[rMS-RPBEl] Rb₂PdAsP (P2₁/m): formation energy referenced to the Cmcm phases of Rb₂PdP₂ and Rb₂PdAs₂ = 8.538 meV/atom
[PBEsol] SrCO₃ (Imm2) (remark: doubtful: two programs disagree under PBEsol): computed E_g = 4.51 eV
[MN15] Ag₄PbSiS₆ (Cm) (remark: doubtful: it includes the strain energy of another functional's geometry): formation energy referenced to the Cmc21 phases of Ag₂PbS₃ and Ag₂SiS₃ = 1.934 meV/atom
[vdW-DF3-opt1] hcp Al, -1.6% uniaxial strain along [0001] (remark: without LO-TO splitting): highest Γ-point phonon frequency = 320 1/cm
[WC] BaB₂SnO₆ (R-3) (remark: doubtful: it includes the strain energy of another functional's geometry): formation energy from the elements = -2.45 eV/atom
[r²SCAN] CuAu-ordered CuAlS₂: bulk modulus = 91 GPa [observed: CuAlS2 (chalcopyrite, I-42d): bulk modulus 99 GPa]
[PBEsol] Ti₄RhAu (P4/mmm): in-plane ρ_0 × λ (⊥ c) = 14.15 10⁻¹⁶ Ω m², ρλ along the c-axis = 25.19 10⁻¹⁶ Ω m², VRH Poisson's ratio = 0.315, longitudinal wave speed c_L in a polycrystal = 5.385 km s⁻¹, polycrystalline transverse sound velocity = 2.799 km s⁻¹, Debye temperature (elastic) = 372.1 K
[HSE06] CdAsP (P3m1): computed E_g = 0.00 eV
[r2SCAN+D3(BJ)-ATM] BaTiP2S8 (P-3): average electron effective mass = 1.82 m0
[WC] PbMgCd₂Zn₂Se₆ (Cm) (remark: doubtful: this method may have relaxed the cell to another structure than the given one): average electron effective mass = 0.77 m0
[optPBE-vdW] BaCrNiAs₂ (I-4m2), at 16 GPa: average volume per atom = 17.9 Å³/atom
[PET-OMat-S (machine-learned potential)] In4GaSb3Te3 (Pmm2): polycrystalline transverse sound velocity = 1.583 km s⁻¹, Debye temperature (elastic) = 158.2 K
[r²SCAN] LaGe₂NbO₈ (I-4m2): mass per unit volume = 5.489 g/cm3, average nearest-neighbour interatomic distance = 1.840 Å, unit-cell edge length a = 7.001 Å, unit-cell parameter c = 6.234 Å, avg. NN distance at the La site (8 neighbors) = 2.420 Å
[HSE06] KNa2P (Fm-3m): formation energy from the elements = -0.31 eV/atom
[HSE06] HfZrCS (P-6m2): computed E_g = 0.00 eV
[PBEsol] ordered InP₀.₂₅As₀.₂₅Sb₀.₅ (R3m) (remark: without LO-TO splitting): highest Γ-point phonon frequency = 289 1/cm
[HSE06] SrCuO6I (P312): unit-cell edge length a = 5.104 Å, unit-cell parameter c = 5.410 Å, mass per unit volume = 5.090 g/cm3, average nearest-neighbour interatomic distance = 1.956 Å, minimum distance from Sr to its nearest neighbors = 2.529 Å, distance from Sr to its farthest first-shell neighbor = 2.529 Å
[LDA] Ba₂ScLiO₄ (P4/mmm): bulk modulus = 87 GPa
[PBEsol] LaRhP (P-6m2): average DOS within approximately ±0.2 eV of the Fermi level = 0.669 states/eV per atom, avg. Fermi velocity v_F = 4.100 10⁵ m/s, modulus of rigidity (Hill average) = 36.64 GPa, isotropic Young's modulus in the Voigt–Reuss–Hill (VRH) scheme = 100.2 GPa, elastic tensor component C11 = 201.6 GPa, elastic tensor component C12 = 139.3 GPa
[PET-OMAD-S (machine-learned potential)] In4Al2PAs5 (P3m1): modulus of rigidity (Hill average) = 27.91 GPa, isotropic Young's modulus in the Voigt–Reuss–Hill (VRH) scheme = 72.48 GPa, elastic tensor component C11 = 98.76 GPa, elastic tensor component C12 = 45.78 GPa, elastic tensor component C13 = 33.01 GPa, elastic tensor component C33 = 118.7 GPa
[MACE-MPA-0 (machine-learned potential)] W₈AlC₃ (P422) (remark: doubtful: the cell and its end members may not have kept one structure): formation energy referenced to the I4/mcm phases of W₂Al and W₂C = 66.55 meV/atom
[DD-r2SCANH] BaScGeF (P4/nmm), -1% biaxial strain in the (110) plane: computed E_g = 1.58 eV
[PBEsol] YScPdZn (Amm2) (remark: without LO-TO splitting): highest Γ-point phonon frequency = 206 1/cm
[PBEsol] V6Cu3Ag (Amm2): average volume per atom = 12.9 Å³/atom